KHgN3O6 in R3 was studied in rSCAN (remark: doubtful), where its hole effective mass (harmonic mean over directions) equals 1.360 m_0.
Within vdW-DF3-opt1, C4H3F2N in Pbca (at 3 GPa) is found to have a hole effective mass (harmonic mean over directions) of 1.740 m_0.
Pb3Be3S2Se4 in Cm was studied in TASK, where its hole effective mass (harmonic mean over directions) equals 0.721 m_0.
When unstrained ZnTe (zinc blende, F-43m) is measured, the hole mass is 0.6 m_e (single value). the zinc telluride ZnTe in P6_422 ((10-10) in-plane biaxial strain of -3%, no out-of-plane cell relaxation) was studied in DFT-PBEsol, where its hole effective mass (harmonic mean over directions) equals 0.135 m_0, its strain energy equals 23.23 meV/atom and its average of the two in-plane principal stresses (tension taken as positive) equals -4.756 GPa.
ScB4Sb5 in I-4 was studied in MVS, where its hole effective mass (harmonic mean over directions) equals 0.408 m_0.
Within GLLB-SC, Se2S in P21 (-1.2% biaxial strain in the (001) plane) is found to have a hole effective mass (harmonic mean over directions) of 1.307 m_0.
Within r²SCAN+D3(BJ), the lithium tantalum iodide LiTaI6 in C2/m is found to have a hole effective mass (harmonic mean over directions) of 0.662 m_0.
Within DFT-r2SCAN, Bi2Te3O10 in C2/c ((001) in-plane biaxial strain of -2.25%) is found to have a hole effective mass (harmonic mean over directions) of 1.581 m_0, a strain energy of 4.105 meV/atom and an average of the two in-plane principal stresses (tension taken as positive) of -1.587 GPa.
Within DFT-r2SCAN, Pb3CdSSe3 in Imm2 (uniaxial strain ∥ [100]: -1%) is found to have a hole effective mass (harmonic mean over directions) of 0.233 m_0.
Within DFT-PBEsol, the aluminum gallium tungsten oxide AlGaWO6 in P-31c is found to have a hole effective mass (harmonic mean over directions) of 1.009 m_0, a modulus of rigidity (Hill average) of 105.2 GPa, a VRH-averaged elastic modulus E of 270.2 GPa, a c11 of 378.2 GPa and a c12 of 167.3 GPa.
Within DFT-PBEsol, the lanthanum tantalum niobium oxide La2TaNbO8 in C2 (remark: doubtful) is found to have a hole effective mass (harmonic mean over directions) of 2.099 m_0.
the aluminum gallium tin oxide AlGa3Sn4O14 in P1 (fixed AlGa3Ge4O14 cell) was studied in DFT-r2SCAN (remark: doubtful: a control may not isolate what it is meant to, or may not be quite as described), where its hole effective mass (harmonic mean over directions) equals 6.048 m_0.
Within DFT-r2SCAN, the lutetium iron oxide Lu3FeO6 in Cmc2_1 (remark: doubtful) is found to have a hole effective mass (harmonic mean over directions) of 1.764 m_0.
Ga2Al3As4Sb in Imm2 was studied in LAK, where its hole effective mass (harmonic mean over directions) equals 0.221 m_0.
Within DFT-PBEsol, Mg4Sn3GeN8 in P1 is found to have a hole effective mass (harmonic mean over directions) of 0.460 m_0.
Within DFT (LDA), Al2STe2 in Imm2 is found to have a hole effective mass (harmonic mean over directions) of 0.464 m_0.
XeC2O4F2 in C2/m ((100) in-plane biaxial strain of -4.5%) was studied in HSE12 (remark: doubtful), where its hole effective mass (harmonic mean over directions) equals 3.219 m_0.
C2H3P5O2 in P2_12_12_1 was studied in DFT (LDA), where its hole effective mass (harmonic mean over directions) equals 1.963 m_0.
Within WC, the rubidium technetium oxide Rb3TcO4 in I-42m (+2% uniaxial deformation along [100], cell otherwise fixed) (remark: doubtful) is found to have a hole effective mass (harmonic mean over directions) of 6.293 m_0.
C3H6N10O3 in P1 was studied in optB88-vdW, where its hole effective mass (harmonic mean over directions) equals 1.924 m_0.
TeSe3O in P1 was studied in TASK, where its hole effective mass (harmonic mean over directions) equals 0.811 m_0.
CF4 in Cmc2_1 (at 3 GPa) was studied in HSE06+D3 (remark: doubtful), where its hole effective mass (harmonic mean over directions) equals 5.705 m_0.
Within DFT-PBEsol, the calcium cadmium telluride Ca2CdTe3 in Immm (fixed Ca2MgTe3 cell) is found to have a hole effective mass (harmonic mean over directions) of 0.314 m_0, a modulus of rigidity (Hill average) of 23.30 GPa, a VRH-averaged elastic modulus E of 60.22 GPa, a VRH Poisson's ratio of 0.292 and a polycrystalline longitudinal sound velocity of 3.833 km/s.
CsRbCu2SSe in Amm2 was studied in DFT-PBEsol (remark: doubtful), where its hole effective mass (harmonic mean over directions) equals 0.511 m_0.